First-principles data

compound & case & method & remark & maximum total electron-impact ionization cross section [Å²] & electron impact energy at maximum σ$_{ion}$ [eV] \\
\hline
gaseous Se(OEt)2 & name: diethoxoselenium & binary-encounter-Bethe (BEB) theory on Hartree-Fock orbitals with an ωB97M-V threshold & not checked against measurements & 17.1 & 78 \\
gaseous InMe2(NiPr2) & name: (diisopropylamido)dimethylindium & binary-encounter-Bethe (BEB) theory on Hartree-Fock orbitals with an ωB97M-V threshold & not checked against measurements & 28.5 & 76 \\
gaseous Al(CF3)Cl2 & name: dichloro(trifluoromethyl)aluminium & binary-encounter-Bethe (BEB) theory on Hartree-Fock orbitals with an ωB97M-V threshold & not checked against measurements & 11.9 & 88 \\
gaseous Ti(NEtMe) & name: (ethylmethylamido)titanium & binary-encounter-Bethe (BEB) theory on Hartree-Fock orbitals with an ωB97M-V threshold & not checked against measurements; Hartree-Fock's electronic state may differ from DFT's; a ground state's spin is unsure & 15.1 & 68 \\
gaseous TaH & name: tantalum monohydride & binary-encounter-Bethe (BEB) theory on Hartree-Fock orbitals with an ωB97M-V threshold & not checked against measurements; its ionization threshold is unsure; Hartree-Fock's electronic state may differ from DFT's; a ground state's spin is unsure & 6.77 & 48 \\
gaseous Zr(OMe)3 & name: trimethoxozirconium & binary-encounter-Bethe (BEB) theory on Hartree-Fock orbitals with an ωB97M-V threshold & not checked against measurements; Hartree-Fock's electronic state may differ from DFT's & 17.5 & 82 \\
gaseous GeMe2(vinyl) & name: dimethyl(vinyl)germanium & binary-encounter-Bethe (BEB) theory on Hartree-Fock orbitals with an ωB97M-V threshold & not checked against measurements & 14.5 & 68 \\
gaseous SiCl2Br2 & name: dibromodichlorosilane & binary-encounter-Bethe (BEB) theory on Hartree-Fock orbitals with an ωB97M-V threshold & not checked against measurements & 15.7 & 68 \\
gaseous SiH2(PMe3) & name: dihydrido(trimethylphosphine)silicon & binary-encounter-Bethe (BEB) theory on Hartree-Fock orbitals with an ωB97M-V threshold & not checked against measurements & 16.8 & 64 \\
gaseous NO & name: nitric oxide & binary-encounter-Bethe (BEB) theory on Hartree-Fock orbitals with an ωB97M-V threshold & not checked against measurements & 2.72 & 102 \\
gaseous CuCp(C2Me2) & name: (2-butyne)(cyclopentadienyl)copper & binary-encounter-Bethe (BEB) theory on Hartree-Fock orbitals with an ωB97M-V threshold & not checked against measurements; Hartree-Fock's electronic state may differ from DFT's & 22.3 & 84 \\
gaseous CaCl2 & name: calcium dichloride & binary-encounter-Bethe (BEB) theory on Hartree-Fock orbitals with an ωB97M-V threshold & not checked against measurements & 10.2 & 60 \\
gaseous BeH2 & name: beryllium dihydride & binary-encounter-Bethe (BEB) theory on Hartree-Fock orbitals with an ωB97M-V threshold & not checked against measurements & 3.01 & 56 \\
gaseous SnBr3I & name: tribromoiodotin & binary-encounter-Bethe (BEB) theory on Hartree-Fock orbitals with an ωB97M-V threshold & not checked against measurements & 19.7 & 60 \\
gaseous ZnH(CF3) & name: hydrido(trifluoromethyl)zinc & binary-encounter-Bethe (BEB) theory on Hartree-Fock orbitals with an ωB97M-V threshold & not checked against measurements & 7.28 & 116 \\
gaseous SiEt3Cl & name: chlorotriethylsilane & binary-encounter-Bethe (BEB) theory on Hartree-Fock orbitals with an ωB97M-V threshold & not checked against measurements & 22.7 & 72 \\